Simulation summary

r2SCAN run on Ba2CuP2Pd (space group P-6m2) finished: electronic density of states at the Fermi level N(E_F) = 0.22 per eV per atom
r2SCAN run on CaSrZn2 (space group Fm-3m) finished: electronic density of states at the Fermi level N(E_F) = 0.70 per eV per atom